Computed values

MgHgSe2 (Cm)
functional: r2SCAN with spin–orbit coupling
spin splitting of the valence band: 37 meV
conduction-band spin splitting Δ_c: 0.00 meV
conduction-band spin-splitting coefficient α: 0.33 eV Å

KLiTeI6 (P312)
functional: r2SCAN with spin–orbit coupling
spin splitting of the valence band: 110 meV
conduction-band spin splitting Δ_c: 270 meV